Computed values

RPBE predicts that Fe in Im-3m (under (123)[11-1] shear, all other stress components relaxed) (remark: functionals differ widely for this metal) has a shear stress based on instantaneous area at a shear strain γ of 19.2% of 8.49 GPa, a shear stress based on instantaneous area at a shear strain γ of 20.1% of 8.41 GPa and a shear stress based on instantaneous area at a shear strain γ of 21% of 8.03 GPa.
GGA-PBEsol gives Al3Sc in Pm-3m (L12 phase, under P = 8 GPa, shear on the (111) plane in the [11-2] direction, remaining stress components relaxed, shear stress and strain referred to the hydrostatically compressed state) a shear stress based on instantaneous area at a shear strain γ of 1.4% of 1.32 GPa, a shear stress based on instantaneous area at a shear strain γ of 3.5% of 3.17 GPa, a shear stress based on instantaneous area at a shear strain γ of 7% of 5.75 GPa, a shear stress based on instantaneous area at a shear strain γ of 10.5% of 7.50 GPa, a shear stress based on instantaneous area at a shear strain γ of 14% of 8.29 GPa and a shear stress based on instantaneous area at a shear strain γ of 17.5% of 8.48 GPa.
r2SCAN meta-GGA predicts that InP in P63mc (wurtzite-type, sheared along [-12-10] on (10-10) with the remaining stresses relaxed to zero) has a shear stress based on instantaneous area at a shear strain γ of 21% of 5.42 GPa, a shear stress based on instantaneous area at a shear strain γ of 24.5% of 5.73 GPa, a shear stress based on instantaneous area at a shear strain γ of 28% of 5.89 GPa, a shear stress based on instantaneous area at a shear strain γ of 31.5% of 5.85 GPa and a shear stress based on instantaneous area at a shear strain γ of 35% of 5.35 GPa.
GGA-PBEsol gives ZrSi2 in Cmcm (C49 structure, axes c < a < b, in shear on (010) along [001], other stresses relaxed) a shear stress based on instantaneous area at a shear strain γ of 19.2% of 15.1 GPa and a shear stress based on instantaneous area at a shear strain γ of 21% of 13.7 GPa.